DFT results

Formula  Symmetry  Case  Theory  Remark  Result
CdCN2  I-42d  +0.75% biaxial strain in the (100) plane  DFT-PBEsol  without LO-TO splitting  highest-frequency Γ mode without LO–TO splitting 2059 cm^-1
tetragonal BaCaAg2Te2F2  P4mm  at a pressure of 3 GPa  DD-RSH-CAM  -  calculated E_gap 2.83 eV
LaHI2  R3m  -  PET-MAD-S 1.6+D3(BJ) (machine-learned potential)  -  ΔEf -1.71 eV per atom
cubic InYAuAg  F-43m  -  DFT-HSE06  doubtful  average Fermi velocity 9.147 10⁵ m/s